Computed values

With r2SCAN with spin–orbit coupling, we obtain for hole carriers in tetragonal Zr2Ni2GaBi (space group I-42d, No. 122) (remark: The undoped crystal's own electrons and holes change the coefficient by 10 μV/K or more up to 10¹⁹ per cm³ at 600 K and up to 10²⁰ at 900 K, and the second set's often at heavier doping and lower temperature too. Those values, of which some even have their sign reversed, hang on the gap, and on giving electrons and holes the same relaxation time. HSE06 gives these bands a gap of 0.60 eV) a Seebeck coefficient at room temperature and a carrier concentration of 1e+18 cm⁻³ of 651 μV K⁻¹, a Seebeck coefficient at room temperature and a carrier concentration of 1e+19 cm⁻³ of 453 μV K⁻¹, a Seebeck coefficient at room temperature and a carrier concentration of 1e+20 cm⁻³ of 257 μV K⁻¹ and a Seebeck coefficient at room temperature and a carrier concentration of 1e+21 cm⁻³ of 86 μV K⁻¹. Calculations on hole carriers in orthorhombic Ba3Al2P4 (space group Pnma, No. 62) with r2SCAN with spin–orbit coupling yield a Seebeck coefficient at room temperature and a carrier concentration of 1e+18 cm⁻³ of 572 μV K⁻¹, a Seebeck coefficient at room temperature and a carrier concentration of 1e+19 cm⁻³ of 376 μV K⁻¹, a Seebeck coefficient at room temperature and a carrier concentration of 1e+20 cm⁻³ of 194 μV K⁻¹ and a Seebeck coefficient at room temperature and a carrier concentration of 1e+21 cm⁻³ of 61 μV K⁻¹. With r2SCAN with spin–orbit coupling, we obtain for holes in MnAlSi (space group Pnma) (remark: The undoped crystal's own electrons and holes change the coefficient by 10 μV/K or more up to 10¹⁸ per cm³ at 600 K and up to 10¹⁹ at 900 K, and the second set's often at heavier doping and lower temperature too. Those values, of which some even have their sign reversed, hang on the gap, and on giving electrons and holes the same relaxation time) a Seebeck coefficient at room temperature and a carrier concentration of 1e+18 cm⁻³ of 634 μV K⁻¹, a Seebeck coefficient at room temperature and a carrier concentration of 1e+19 cm⁻³ of 436 μV K⁻¹, a Seebeck coefficient at room temperature and a carrier concentration of 1e+20 cm⁻³ of 239 μV K⁻¹ and a Seebeck coefficient at room temperature and a carrier concentration of 1e+21 cm⁻³ of 62 μV K⁻¹. With r2SCAN with spin–orbit coupling, we obtain for hole carriers in rhombohedral zinc tin trioxide (space group R-3c, No. 167) a Seebeck coefficient at room temperature and a carrier concentration of 1e+18 cm⁻³ of 703 μV K⁻¹, a Seebeck coefficient at room temperature and a carrier concentration of 1e+19 cm⁻³ of 505 μV K⁻¹, a Seebeck coefficient at room temperature and a carrier concentration of 1e+20 cm⁻³ of 311 μV K⁻¹ and a Seebeck coefficient at room temperature and a carrier concentration of 1e+21 cm⁻³ of 135 μV K⁻¹. With r2SCAN with spin–orbit coupling, we obtain for electrons in the conduction band of monoclinic BaPd(PO4)2 (space group C2/m, No. 12) (remark: The undoped crystal's own electrons and holes change the coefficient by 10 μV/K or more up to 10¹⁸ per cm³ at 900 K, and the second set's often at heavier doping and lower temperature too. Those values hang on the gap, and on giving electrons and holes the same relaxation time. r2SCAN usually makes a gap too narrow. HSE06 gives these bands a gap of 2.62 eV) a Seebeck coefficient at room temperature and a carrier concentration of 1e+18 cm⁻³ of -682 μV K⁻¹, a Seebeck coefficient at room temperature and a carrier concentration of 1e+19 cm⁻³ of -484 μV K⁻¹, a Seebeck coefficient at room temperature and a carrier concentration of 1e+20 cm⁻³ of -289 μV K⁻¹ and a Seebeck coefficient at room temperature and a carrier concentration of 1e+21 cm⁻³ of -116 μV K⁻¹. Calculations on electrons in ScGeSe3 (space group Cmc21) with r2SCAN with spin–orbit coupling (remark: The undoped crystal's own electrons and holes change the coefficient by 10 μV/K or more up to 10²¹ per cm³ at 300 K, up to 10²¹ at 600 K and up to 10²¹ at 900 K, and the second set's often at heavier doping and lower temperature too. Those values, of which some even have their sign reversed, hang on the overlap, and on giving electrons and holes the same relaxation time. r2SCAN can close a real gap. HSE06 gives these bands no gap) yield a Seebeck coefficient at room temperature and a carrier concentration of 1e+18 cm⁻³ of 0 μV K⁻¹, a Seebeck coefficient at room temperature and a carrier concentration of 1e+19 cm⁻³ of 0 μV K⁻¹, a Seebeck coefficient at room temperature and a carrier concentration of 1e+20 cm⁻³ of 0 μV K⁻¹ and a Seebeck coefficient at room temperature and a carrier concentration of 1e+21 cm⁻³ of 1 μV K⁻¹. With r2SCAN with spin–orbit coupling, we obtain for holes in ZrTe5 (space group Cm) (remark: The undoped crystal's own electrons and holes change the coefficient by 10 μV/K or more up to 10¹⁸ per cm³ at 300 K, up to 10¹⁹ at 600 K and up to 10²⁰ at 900 K, and the second set's often at heavier doping and lower temperature too. Those values hang on the gap, and on giving electrons and holes the same relaxation time. r2SCAN usually makes a gap too narrow. HSE06 gives these bands a gap of 0.29 eV) a Seebeck coefficient at room temperature and a carrier concentration of 1e+18 cm⁻³ of 407 μV K⁻¹, a Seebeck coefficient at room temperature and a carrier concentration of 1e+19 cm⁻³ of 252 μV K⁻¹, a Seebeck coefficient at room temperature and a carrier concentration of 1e+20 cm⁻³ of 93 μV K⁻¹ and a Seebeck coefficient at room temperature and a carrier concentration of 1e+21 cm⁻³ of 26 μV K⁻¹. Calculations on holes in K2CuP (space group Cmcm) with HSE06 with spin–orbit coupling yield a Seebeck coefficient at room temperature and a carrier concentration of 1e+18 cm⁻³ of 596 μV K⁻¹, a Seebeck coefficient at room temperature and a carrier concentration of 1e+19 cm⁻³ of 400 μV K⁻¹, a Seebeck coefficient at room temperature and a carrier concentration of 1e+20 cm⁻³ of 219 μV K⁻¹ and a Seebeck coefficient at room temperature and a carrier concentration of 1e+21 cm⁻³ of 103 μV K⁻¹. Calculations on electrons in the conduction band of orthorhombic CaSn2O4 (space group Imma, No. 74) with HSE06 with spin–orbit coupling yield a Seebeck coefficient at room temperature and a carrier concentration of 1e+18 cm⁻³ of -435 μV K⁻¹, a Seebeck coefficient at room temperature and a carrier concentration of 1e+19 cm⁻³ of -245 μV K⁻¹, a Seebeck coefficient at room temperature and a carrier concentration of 1e+20 cm⁻³ of -120 μV K⁻¹ and a Seebeck coefficient at room temperature and a carrier concentration of 1e+21 cm⁻³ of -46 μV K⁻¹. Calculations on electrons in the conduction band of hexagonal BaSb (space group P-62m, No. 189) with r2SCAN with spin–orbit coupling (remark: The undoped crystal's own electrons and holes change the coefficient by 10 μV/K or more up to 10¹⁹ per cm³ at 600 K and up to 10¹⁹ at 900 K, and the second set's often at heavier doping and lower temperature too. Those values hang on the gap, and on giving electrons and holes the same relaxation time. r2SCAN usually makes a gap too narrow. HSE06 gives these bands a gap of 0.51 eV) yield a Seebeck coefficient at room temperature and a carrier concentration of 1e+18 cm⁻³ of -430 μV K⁻¹, a Seebeck coefficient at room temperature and a carrier concentration of 1e+19 cm⁻³ of -242 μV K⁻¹, a Seebeck coefficient at room temperature and a carrier concentration of 1e+20 cm⁻³ of -103 μV K⁻¹ and a Seebeck coefficient at room temperature and a carrier concentration of 1e+21 cm⁻³ of -47 μV K⁻¹. With r2SCAN with spin–orbit coupling, we obtain for holes in TbAgSe2 (space group I41md) (remark: The undoped crystal's own electrons and holes change the coefficient by 10 μV/K or more up to 10¹⁸ per cm³ at 900 K, and the second set's often at heavier doping and lower temperature too. Those values hang on the gap, and on giving electrons and holes the same relaxation time. r2SCAN usually makes a gap too narrow. In the DFT code and without spin-orbit coupling, HSE06 gives these bands a gap of 1.43 eV) a Seebeck coefficient at room temperature and a carrier concentration of 1e+18 cm⁻³ of 561 μV K⁻¹, a Seebeck coefficient at room temperature and a carrier concentration of 1e+19 cm⁻³ of 364 μV K⁻¹, a Seebeck coefficient at room temperature and a carrier concentration of 1e+20 cm⁻³ of 176 μV K⁻¹ and a Seebeck coefficient at room temperature and a carrier concentration of 1e+21 cm⁻³ of 34 μV K⁻¹. Calculations on hole carriers in cubic AuCdSb (space group F-43m, No. 216) with HSE06 with spin–orbit coupling yield a Seebeck coefficient at room temperature and a carrier concentration of 1e+18 cm⁻³ of 4 μV K⁻¹, a Seebeck coefficient at room temperature and a carrier concentration of 1e+19 cm⁻³ of 4 μV K⁻¹, a Seebeck coefficient at room temperature and a carrier concentration of 1e+20 cm⁻³ of 4 μV K⁻¹ and a Seebeck coefficient at room temperature and a carrier concentration of 1e+21 cm⁻³ of 3 μV K⁻¹. With HSE06 with spin–orbit coupling, we obtain for electrons in the conduction band of triclinic ordered Ba0.25Sr0.75BiO3 (space group P1, No. 1) a Seebeck coefficient at room temperature and a carrier concentration of 1e+18 cm⁻³ of -366 μV K⁻¹, a Seebeck coefficient at room temperature and a carrier concentration of 1e+19 cm⁻³ of -178 μV K⁻¹ and a Seebeck coefficient at room temperature and a carrier concentration of 1e+20 cm⁻³ of -69 μV K⁻¹. Calculations on electrons in Al2SnO5 (space group Cmcm) with r2SCAN with spin–orbit coupling yield a Seebeck coefficient at room temperature and a carrier concentration of 1e+18 cm⁻³ of -378 μV K⁻¹, a Seebeck coefficient at room temperature and a carrier concentration of 1e+19 cm⁻³ of -190 μV K⁻¹ and a Seebeck coefficient at room temperature and a carrier concentration of 1e+20 cm⁻³ of -58 μV K⁻¹. Calculations on hole carriers in monoclinic AsSe2 (space group C2/m, No. 12) with HSE06 with spin–orbit coupling yield a Seebeck coefficient at room temperature and a carrier concentration of 1e+18 cm⁻³ of 576 μV K⁻¹, a Seebeck coefficient at room temperature and a carrier concentration of 1e+19 cm⁻³ of 379 μV K⁻¹, a Seebeck coefficient at room temperature and a carrier concentration of 1e+20 cm⁻³ of 190 μV K⁻¹ and a Seebeck coefficient at room temperature and a carrier concentration of 1e+21 cm⁻³ of 55 μV K⁻¹. With r2SCAN with spin–orbit coupling, we obtain for hole carriers in tetragonal AgCd2GaSe4 (space group I-42m, No. 121) (remark: The undoped crystal's own electrons and holes change the coefficient by 10 μV/K or more up to 10¹⁸ per cm³ at 900 K, and the second set's often at heavier doping and lower temperature too. Those values hang on the gap, and on giving electrons and holes the same relaxation time. r2SCAN usually makes a gap too narrow. HSE06 gives these bands a gap of 1.39 eV) a Seebeck coefficient at room temperature and a carrier concentration of 1e+18 cm⁻³ of 476 μV K⁻¹, a Seebeck coefficient at room temperature and a carrier concentration of 1e+19 cm⁻³ of 287 μV K⁻¹, a Seebeck coefficient at room temperature and a carrier concentration of 1e+20 cm⁻³ of 141 μV K⁻¹ and a Seebeck coefficient at room temperature and a carrier concentration of 1e+21 cm⁻³ of 63 μV K⁻¹. With r2SCAN with spin–orbit coupling, we obtain for electrons in the conduction band of monoclinic SrTiGe2O7 (space group C2, No. 5) (remark: The electrons are so heavy that they may hop rather than move in bands, which the calculation assumes) a Seebeck coefficient at room temperature and a carrier concentration of 1e+18 cm⁻³ of -760 μV K⁻¹, a Seebeck coefficient at room temperature and a carrier concentration of 1e+19 cm⁻³ of -562 μV K⁻¹, a Seebeck coefficient at room temperature and a carrier concentration of 1e+20 cm⁻³ of -364 μV K⁻¹ and a Seebeck coefficient at room temperature and a carrier concentration of 1e+21 cm⁻³ of -170 μV K⁻¹. With HSE06 with spin–orbit coupling, we obtain for hole carriers in cubic titanium diphosphate (space group Pa-3, No. 205) (remark: The holes are so heavy that they may hop rather than move in bands, which the calculation assumes) a Seebeck coefficient at room temperature and a carrier concentration of 1e+18 cm⁻³ of 793 μV K⁻¹, a Seebeck coefficient at room temperature and a carrier concentration of 1e+19 cm⁻³ of 595 μV K⁻¹, a Seebeck coefficient at room temperature and a carrier concentration of 1e+20 cm⁻³ of 396 μV K⁻¹ and a Seebeck coefficient at room temperature and a carrier concentration of 1e+21 cm⁻³ of 196 μV K⁻¹. With r2SCAN with spin–orbit coupling, we obtain for holes in SnSe3 (space group P21/m) (remark: The undoped crystal's own electrons and holes change the coefficient by 10 μV/K or more up to 10²⁰ per cm³ at 300 K, up to 10²⁰ at 600 K and up to 10²¹ at 900 K, and the second set's often at heavier doping and lower temperature too. Those values hang on the overlap, and on giving electrons and holes the same relaxation time. r2SCAN can close a real gap. HSE06 gives these bands no gap) a Seebeck coefficient at room temperature and a carrier concentration of 1e+18 cm⁻³ of 13 μV K⁻¹, a Seebeck coefficient at room temperature and a carrier concentration of 1e+19 cm⁻³ of 13 μV K⁻¹, a Seebeck coefficient at room temperature and a carrier concentration of 1e+20 cm⁻³ of 16 μV K⁻¹ and a Seebeck coefficient at room temperature and a carrier concentration of 1e+21 cm⁻³ of 17 μV K⁻¹. With HSE06 with spin–orbit coupling, we obtain for electrons in the conduction band of cubic calcium fluorotitanate (space group Fm-3m, No. 225) (remark: The electrons are so heavy that they may hop rather than move in bands, which the calculation assumes) a Seebeck coefficient at room temperature and a carrier concentration of 1e+18 cm⁻³ of -831 μV K⁻¹, a Seebeck coefficient at room temperature and a carrier concentration of 1e+19 cm⁻³ of -633 μV K⁻¹, a Seebeck coefficient at room temperature and a carrier concentration of 1e+20 cm⁻³ of -434 μV K⁻¹ and a Seebeck coefficient at room temperature and a carrier concentration of 1e+21 cm⁻³ of -236 μV K⁻¹. Calculations on electrons in GeSe (space group R-3m) with r2SCAN with spin–orbit coupling (remark: The undoped crystal's own electrons and holes change the coefficient by 10 μV/K or more up to 10¹⁹ per cm³ at 300 K, up to 10²⁰ at 600 K and up to 10²⁰ at 900 K, and the second set's often at heavier doping and lower temperature too. Those values hang on the gap, and on giving electrons and holes the same relaxation time. r2SCAN usually makes a gap too narrow. HSE06 gives these bands a gap of 0.23 eV) yield a Seebeck coefficient at room temperature and a carrier concentration of 1e+18 cm⁻³ of -180 μV K⁻¹, a Seebeck coefficient at room temperature and a carrier concentration of 1e+19 cm⁻³ of -275 μV K⁻¹, a Seebeck coefficient at room temperature and a carrier concentration of 1e+20 cm⁻³ of -125 μV K⁻¹ and a Seebeck coefficient at room temperature and a carrier concentration of 1e+21 cm⁻³ of -36 μV K⁻¹. Calculations on electrons in NiPd3S4 (space group P42/m) with HSE06 with spin–orbit coupling yield a Seebeck coefficient at room temperature and a carrier concentration of 1e+18 cm⁻³ of -471 μV K⁻¹, a Seebeck coefficient at room temperature and a carrier concentration of 1e+19 cm⁻³ of -274 μV K⁻¹, a Seebeck coefficient at room temperature and a carrier concentration of 1e+20 cm⁻³ of -95 μV K⁻¹ and a Seebeck coefficient at room temperature and a carrier concentration of 1e+21 cm⁻³ of -34 μV K⁻¹. With r2SCAN with spin–orbit coupling, we obtain for holes in Cd2TeS (space group I-42d) a Seebeck coefficient at room temperature and a carrier concentration of 1e+18 cm⁻³ of 445 μV K⁻¹, a Seebeck coefficient at room temperature and a carrier concentration of 1e+19 cm⁻³ of 261 μV K⁻¹, a Seebeck coefficient at room temperature and a carrier concentration of 1e+20 cm⁻³ of 131 μV K⁻¹ and a Seebeck coefficient at room temperature and a carrier concentration of 1e+21 cm⁻³ of 47 μV K⁻¹. Calculations on hole carriers in orthorhombic CsCuS4 (space group P212121, No. 19) with r2SCAN with spin–orbit coupling (remark: The holes are so heavy that they may hop rather than move in bands, which the calculation assumes) yield a Seebeck coefficient at room temperature and a carrier concentration of 1e+18 cm⁻³ of 749 μV K⁻¹, a Seebeck coefficient at room temperature and a carrier concentration of 1e+19 cm⁻³ of 550 μV K⁻¹, a Seebeck coefficient at room temperature and a carrier concentration of 1e+20 cm⁻³ of 353 μV K⁻¹ and a Seebeck coefficient at room temperature and a carrier concentration of 1e+21 cm⁻³ of 160 μV K⁻¹. With r2SCAN with spin–orbit coupling, we obtain for electrons in La2MgSnO6 (space group R-3) a Seebeck coefficient at room temperature and a carrier concentration of 1e+18 cm⁻³ of -592 μV K⁻¹, a Seebeck coefficient at room temperature and a carrier concentration of 1e+19 cm⁻³ of -397 μV K⁻¹, a Seebeck coefficient at room temperature and a carrier concentration of 1e+20 cm⁻³ of -222 μV K⁻¹ and a Seebeck coefficient at room temperature and a carrier concentration of 1e+21 cm⁻³ of -102 μV K⁻¹. With HSE06 with spin–orbit coupling, we obtain for hole carriers in monoclinic BS2F3 (space group C2/c, No. 15) a Seebeck coefficient at room temperature and a carrier concentration of 1e+18 cm⁻³ of 678 μV K⁻¹, a Seebeck coefficient at room temperature and a carrier concentration of 1e+19 cm⁻³ of 480 μV K⁻¹, a Seebeck coefficient at room temperature and a carrier concentration of 1e+20 cm⁻³ of 285 μV K⁻¹ and a Seebeck coefficient at room temperature and a carrier concentration of 1e+21 cm⁻³ of 103 μV K⁻¹. Calculations on hole carriers in trigonal CsCu3O2 (space group P-3m1, No. 164) with HSE06 with spin–orbit coupling yield a Seebeck coefficient at room temperature and a carrier concentration of 1e+18 cm⁻³ of 569 μV K⁻¹, a Seebeck coefficient at room temperature and a carrier concentration of 1e+19 cm⁻³ of 373 μV K⁻¹, a Seebeck coefficient at room temperature and a carrier concentration of 1e+20 cm⁻³ of 200 μV K⁻¹ and a Seebeck coefficient at room temperature and a carrier concentration of 1e+21 cm⁻³ of 78 μV K⁻¹. With HSE06 with spin–orbit coupling, we obtain for hole carriers in orthorhombic SrYCuTe2S (space group Cmcm, No. 63) a Seebeck coefficient at room temperature and a carrier concentration of 1e+18 cm⁻³ of 402 μV K⁻¹, a Seebeck coefficient at room temperature and a carrier concentration of 1e+19 cm⁻³ of 223 μV K⁻¹, a Seebeck coefficient at room temperature and a carrier concentration of 1e+20 cm⁻³ of 116 μV K⁻¹ and a Seebeck coefficient at room temperature and a carrier concentration of 1e+21 cm⁻³ of 22 μV K⁻¹. Calculations on hole carriers in tetragonal Zr2TiO6 (space group P42/mnm, No. 136) with HSE06 with spin–orbit coupling yield a Seebeck coefficient at room temperature and a carrier concentration of 1e+18 cm⁻³ of 575 μV K⁻¹, a Seebeck coefficient at room temperature and a carrier concentration of 1e+19 cm⁻³ of 378 μV K⁻¹, a Seebeck coefficient at room temperature and a carrier concentration of 1e+20 cm⁻³ of 189 μV K⁻¹ and a Seebeck coefficient at room temperature and a carrier concentration of 1e+21 cm⁻³ of 54 μV K⁻¹. With HSE06, we obtain for electrons in the conduction band of double perovskite Cs2NaSmCl6 a Seebeck coefficient at room temperature and a carrier concentration of 1e+18 cm⁻³ of -654 μV K⁻¹, a Seebeck coefficient at room temperature and a carrier concentration of 1e+19 cm⁻³ of -456 μV K⁻¹, a Seebeck coefficient at room temperature and a carrier concentration of 1e+20 cm⁻³ of -263 μV K⁻¹ and a Seebeck coefficient at room temperature and a carrier concentration of 1e+21 cm⁻³ of -102 μV K⁻¹. With HSE06 with spin–orbit coupling, we obtain for hole carriers in cubic magnesium silver antimonide (space group F-43m, No. 216) a Seebeck coefficient at room temperature and a carrier concentration of 1e+18 cm⁻³ of -1 μV K⁻¹, a Seebeck coefficient at room temperature and a carrier concentration of 1e+19 cm⁻³ of -1 μV K⁻¹, a Seebeck coefficient at room temperature and a carrier concentration of 1e+20 cm⁻³ of 0 μV K⁻¹ and a Seebeck coefficient at room temperature and a carrier concentration of 1e+21 cm⁻³ of 6 μV K⁻¹. Calculations on hole carriers in monoclinic lithium orthoantimonate (space group P2/c, No. 13) with r2SCAN with spin–orbit coupling yield a Seebeck coefficient at room temperature and a carrier concentration of 1e+18 cm⁻³ of 758 μV K⁻¹, a Seebeck coefficient at room temperature and a carrier concentration of 1e+19 cm⁻³ of 560 μV K⁻¹, a Seebeck coefficient at room temperature and a carrier concentration of 1e+20 cm⁻³ of 363 μV K⁻¹ and a Seebeck coefficient at room temperature and a carrier concentration of 1e+21 cm⁻³ of 177 μV K⁻¹.